First-principles data

Calculations on ZnAl4As4Te (R3m) with MS2 yield an electron band mass of 0.35 m₀.